crystal	space group	method	remark	E_mix (ref. ScBiAl₂O₆ and ScBiGa₂O₆, both R3) [meV/atom]
GaAlBiScO₆	R3	WC	doubtful: it includes the strain energy of another functional's geometry	8.591